DFT results

| compound | system | theory | remark | log₁₀ of the forward rate constant k<sub>f</sub> (s⁻¹) at 200 °C | log₁₀ of the forward rate constant k<sub>f</sub> (s⁻¹) at 300 °C | log₁₀ of the forward rate constant k<sub>f</sub> (s⁻¹) at 400 °C |
|---|---|---|---|---|---|---|
| elementary step Ir(CH<sub>2</sub>CHCH<sub>2</sub>)<sub>3</sub>* → Ir(CH<sub>2</sub>CHCH<sub>2</sub>)<sub>2</sub>(CH<sub>2</sub>CHCH)* + H* on CH<sub>2</sub>CHCH<sub>2</sub>-covered Ir(111) with 1.9 preadsorbed CH<sub>2</sub>CHCH<sub>2</sub> per nm² | 1.61 nm² cell | harmonic transition-state theory on rev-vdW-DF2 | this method missed its lab check on clean surfaces' barriers; may be too fast, as any rise to the separated fragments isn't counted | 6.4 | 7.8 | 8.7 |